First-principles data

According to PBEsol, the Ir adatom on fcc Ir(110) (ideal truncation of the bulk crystal) (remark: not checked against measurements) has an energy of formation relative to the bulk of 0.71 eV.

At the PBE0-D3(BJ)//ωB97X-D3(BJ) level, the gas-phase dissociative ionization e⁻ + MoCp(OMe)2 → Mo(OMe)2 + Cp⁺ + 2 e⁻ (remark: not checked against measurements; a ground state's spin is unsure) shows a thermochemical threshold Eth(0 K) of 12.03 eV.

At the r2SCAN + a Boltzmann size-effect model level, alpha-ThSi2-type LaSi₂ in No. 141 (single-crystalline, (100) top surface, I ∥ [010], specularity parameter p = 0 at all surfaces) (remark: not checked against measurements; its bulk resistivity comes from a calculation that missed its lab check) shows a line resistivity at 295 K (5 nm CD, aspect ratio 1) of 45.2 μΩ-cm, a line resistivity at 295 K (10 nm CD, aspect ratio 1) of 33.8 μΩ-cm and a line resistivity at 295 K (20 nm CD, aspect ratio 1) of 27.8 μΩ-cm.

According to rev-vdW-DF2//r2SCAN+rVV10, the removal of one surface atom as SiF3(g) on initially bare Si0.5Ge0.5(100), with buckled dimers (p(2×2)), after adsorbing 9.8 F per nm² (1.23 nm² cell) (remark: not checked against measurements; a rebuilt layer, which a real surface needn't reach; an upper bound; one random arrangement of the alloy) has an E_removal (easiest site found, any ligands from the surface) of 2.70 eV.

According to transition-state theory on PBEsol with r2SCAN+rVV10's prefactor, a single Co adatom on one layer of pseudomorphic Mo on Ru(0001) (remark: not checked against measurements; functionals disagree on its spin; the added element's arrangement is assumed) has a jump rate per path along the easiest diffusion direction at 25 °C of 1.7e+07 s⁻¹, a jump rate per path along the easiest diffusion direction at 100 °C of 2e+08 s⁻¹, a jump rate per path along the easiest diffusion direction at 250 °C of 3.3e+09 s⁻¹ and a jump rate per path along the easiest diffusion direction at 400 °C of 1.6e+10 s⁻¹.

At the r2SCAN level, an O atom (bonded to 3 In and 1 Zn; 3.35 Å from the defect) at interstitial H (charge -1; as H on metal; nearest metals Zn at 1.6 Å, Zn at 1.7 Å, Zn at 3.0 Å, Ga at 3.1 Å and Zn at 3.2 Å) in InGaZnO₄ with an amorphous structure (remark: such values missed their lab check; a learned potential made the glass; usually not the lowest form at this charge) shows a ¹⁷O quadrupolar coupling constant C_Q of 2.63 MHz and an electric field gradient asymmetry parameter of 0.69.

According to HSE06 at r2SCAN's lattice, O on C's site next to P on Si's site in 4H-SiC in P63mc (4H polytype, charge +1, Cs symmetry, atom: the defect's O, with 3 Si as neighbours) has a highest local vibrational mode (LVM) frequency with only this atom allowed to move of 554 cm^-1.

At the PBEsol level, Fe_Al in Al₃Sc in No. 221 shows an on-site magnetic moment of the Fe point defect, component along the net moment of the supercell of 1.89 μ_B.

According to r2SCAN+rVV10, the reaction Si-C + H2O → Si-OH + H-C of one molecule with one Si-C bond in hydrogenated amorphous silicon carbide (a-SiC:H, 42 at.% H, Si₄₀C₄₄H₆₀ cell) (at one 1.91 Å bond picked for a low product, with the attacked Si bonded to 1 H and 3 C, and the leaving C to 1 H and 3 Si at angles of 101°, 103° and 131° to the bond) (remark: this method missed its lab check on reaction energies; the glass is a bond-switching model) has a G(products) − G(reactants) at 25 °C with each gas at 1 bar of -1.13 eV, a G(products) − G(reactants) at 400 °C with each gas at 1 bar of -0.51 eV and a G(products) − G(reactants) at 900 °C with each gas at 1 bar of 0.27 eV.

According to r2SCAN+rVV10, the removal of one surface atom as H2O(g) on initially bare bixbyite In2O3(111), after adsorbing 10.1 H per nm² (1.78 nm² cell) (remark: not checked against measurements; a rebuilt layer, which a real surface needn't reach; an upper bound; electrons probably enter the slab's conduction band, so it's sensitive to the cell and method) has an E_removal (easiest site found, any ligands from the surface) of 0.78 eV.

At the ωB97X-D3(BJ) level, the gas-phase reaction Hf(CH3)2Cp2 + SiH3OH → Hf(OSiH3)(CH3)2Cp + CpH (second reactant: a molecular model of a lone silanol, in its smallest model; surface modeled: silica) shows a length of the newly formed Hf–O bond in the first product of 1.95 Å, a Mayer's bond order for the new hafnium-oxygen bond in the first-listed product of 0.97, a first product's Hirshfeld charge on hafnium of 0.69 e, a length of the newly formed H–C bond in the second product of 1.11 Å and a Mayer bond order (MBO) of the newly formed H–C bond in the second product of 0.92.

At the r2SCAN level, an O atom (bonded to 2 In and 1 Zn; 3.17 Å from the defect) at interstitial H (charge -1; as H on metal; nearest metals In at 1.8 Å, In at 2.1 Å, Ga at 2.9 Å, In at 3.6 Å and In at 3.7 Å) in amorphous indium gallium zinc oxide with an atomic ratio of In:Ga:Zn = 10:1:1 (remark: not checked against measurements; a learned potential made the glass; usually not the lowest form at this charge; without the cell's charged background, about 0.2 eV higher per unit of positive charge; with the core hole its sign may differ) shows an initial-state O 1s core-level shift (CLS) from the mean O binding energy in the defect-free film of -0.40 eV and an O 1s binding energy shift in the initial-state approximation, relative to the same atom without the defect of -0.17 eV.

According to PBEsol (partly with r2SCAN force constants) + T-matrix and Boltzmann transport, Bᵢ in MgO (defects of charge +3 at 1 × 10²⁰ cm⁻³, no scattering by free electrons or holes) (remark: the same calculation in r2SCAN missed its lab check on dopants that give free carriers; the defect's scattering is probably a little low) has a mean defect-induced phonon scattering rate at 2 THz of 8.1 ns⁻¹, a mean defect-induced phonon scattering rate at 3 THz of 41 ns⁻¹, a mean defect-induced phonon scattering rate at 4 THz of 130 ns⁻¹, a mean defect-induced phonon scattering rate at 6 THz of 230 ns⁻¹, a mean defect-induced phonon scattering rate at 8 THz of 230 ns⁻¹ and a mean defect-induced phonon scattering rate at 12 THz of 300 ns⁻¹.

According to r2SCAN + T-matrix and Boltzmann transport, H on As's site in zinc-blende GaAs in F-43m (charge -2, H relaxed off the site, like an interstitial beside a vacancy, no free-carrier scattering, 1e20 defects/cm³) (remark: this method missed its lab check on dopants that give free carriers; the defect's scattering is probably a little low; may not be converged in the phonon mesh; rough, as an atom is too loosely held to be harmonic) has a suppression of the phonon thermal conductivity at room temperature of 75 % and a 300 K thermal resistivity rise due to defects of 72 m K/kW.

At the HSE06 level, interstitial Ti in wurtzite GaN in P63mc (charge +1, spin 3/2, about C3v symmetry, nucleus: Ti with 6 N at 2.18 to 2.38 Å and 6 Ga at 2.34 to 2.56 Å, part of the defect and with the most spin) (remark: transition-metal guests' couplings missed their lab check; the ground state is unsure; much of the isotropic part may be the PAW potential's error; the orbital term is left out, and may be large) shows a smallest-magnitude principal value of the ⁴⁷Ti hyperfine tensor of 24.0 MHz, an intermediate-magnitude principal value of the ⁴⁷Ti hyperfine tensor of 25.6 MHz, a ⁴⁷Ti hyperfine matrix eigenvalue with the largest absolute value of 25.6 MHz and an a_iso^core(⁴⁷Ti) of 35.4 MHz.

According to optB88-vdW//rev-vdW-DF2, the reaction IrCp(CO)2* + H* → Ir(CO)2* + CpH* on Al/Ir-terminated IrAl(110) (remark: the same calculation in rev-vdW-DF2 missed its lab check; a much lower path may exist; DFT didn't follow the whole path) has an Ea relative to separately adsorbed reactants of 1.74 eV.